{"formula": "SrAg2Tl", "sg": "Fm-3m", "xc": "r²SCAN", "V/N [Å^3/atom]": 24.6}
{"formula": "tetragonal Mg2TiNiH4", "sg": "No. 123", "xc": "GGA-PBEsol", "V/N [Å^3/atom]": 9.2}
{"formula": "MnNiSbAs", "sg": "P3m1", "xc": "r²SCAN", "V/N [Å^3/atom]": 17.5}
{"formula": "UNi2B2", "sg": "I4/mmm", "xc": "r²SCAN", "V/N [Å^3/atom]": 12.0}
{"formula": "hexagonal Li2AlO2F", "sg": "No. 194", "xc": "r²SCAN", "V/N [Å^3/atom]": 8.0}
{"formula": "trigonal Li2Th(CN2)3", "sg": "No. 151", "xc": "r²SCAN", "V/N [Å^3/atom]": 12.9}
{"formula": "tetragonal zinc selenocyanate", "sg": "No. 82", "xc": "r2SCAN+rVV10", "V/N [Å^3/atom]": 19.9}
{"formula": "rhombohedral Zr6N", "sg": "No. 148", "xc": "r²SCAN", "V/N [Å^3/atom]": 20.6}
{"formula": "CaMg2P2", "sg": "P-3m1", "xc": "r²SCAN", "V/N [Å^3/atom]": 21.6}
{"formula": "Cs2RbSbO3", "sg": "P213", "xc": "r²SCAN", "V/N [Å^3/atom]": 27.5}
{"formula": "K2TiOF4", "sg": "P4mm", "xc": "HSE", "V/N [Å^3/atom]": 17.4}
{"formula": "trigonal Rb2AgRhI6", "sg": "No. 164", "case": "no spin", "xc": "r2SCAN+rVV10", "V/N [Å^3/atom]": 37.9}